Compound; Case; Method; Remark; Result
amorphous Al2O3 with 7.2 OH groups/nm²; "N atom (bonded to C and Mo; accepting an H bond from O; one of 2 alike) of intact adsorbed Mo(NtBu)2(NMe2)2, coverage 0.45 per nm²"; r2SCAN+rVV10; "one small patch, and a learned potential made the glass; the surface is metastable, as it has a lower form; at best metastable, as a reacted form is lower; a bond of the surface opens"; "r(N-C) 1.46 angstrom; r(N-Mo) 1.77 angstrom; H···A distance as acceptor A in O–H···A 1.87 angstrom; height above the topmost non-hydrogen atom of the adsorbate-free surface 1.3 angstrom"
Pca2_1-phase Hf0.5Zr0.5O2(001) slab between two NbN(001) contacts held at the same potential; 8 cation planes thick, ordered alloy, rock-salt NbN strained to fit the film, abrupt single-domain model, polarization counted from cubic fluorite; r2SCAN+rVV10; "the same calculation in HSE06 missed its lab check; the electrode is strained by up to 6.6%; the film became distorted at an interface"; Schottky barrier for electrons ΦBn (P toward the contact) 1.15 eV